Computed values

Crystal & Space group & Case & Theory & Result \\
\hline
CsCuF$_4$ & I4/mcm & - & r2SCAN+U & net spin moment 0.00 μB/atom \\
CsScGeSe$_4$ & I-4 & - & G0W0 from r2SCAN, before the exciton & calculated QP gap E$_g$ (G₀W₀, no e–h interaction) 3.87 eV \\
Na$_2$SnOsO$_6$ & P-1 & - & the RPA on the volume (on r2SCAN's orbitals) & V$_{RPA}$ 12.72 Å³ per atom \\
Co$_2$Zr$_2$TaN$_5$ & P2$_1$/m & - & r²SCAN & cell volume per atom 10.9 Å³ per atom \\
Ti$_2$ON$_2$ (1 1 1) & Iba2 & - & r²SCAN & surface formation energy 1.21 J m-2 \\
TiPt$_6$In & Fm-3m & - & r²SCAN & ρ 17.66 g/cc; decomposition energy (negative if stable) 55 meV/atom; D(E$_F$) 0.47 per eV per atom \\
LiMnCrS3 & R3c & - & HSE & calculated minimum direct energy gap 1.35 eV \\
Ca$_5$Sb$_3$ (0001) & P6$_3$/mcm & - & r2SCAN+rVV10 & surface formation energy 0.64 J m-2 \\
CaNi4Si4 & I4/m & (310) surface, no spin & r²SCAN & surface formation energy 1.42 J m-2 \\
GeRuO$_3$ & Cm & - & r²SCAN & calculated energy gap 0.00 eV \\
RbKBa$_5$MgFe$_4$W$_2$O$_{19}$ & P3m1 & - & r²SCAN & rigidity modulus 42 GPa; Young's modulus 110 GPa \\
MnPdGe2 & Pmn21 & - & r²SCAN & net spin moment 0.74 μB/atom \\
V$_5$B$_2$As (0 0 1) & I4/mcm & - & r²SCAN & work function φ 4.48 eV \\
Bi$_2$Co$_2$O$_5$ & Pca2$_1$ & - & r2SCAN+U+rVV10 & ΔE$_f$ -1.28 eV atom⁻¹ \\
Nb$_2$Fe & I4/mmm & - & GGA-PBEsol & cell volume per atom 15.2 Å³ per atom \\
SnS6 & P-1 & - & r2SCAN+rVV10 & ΔE$_f$ -0.20 eV atom⁻¹ \\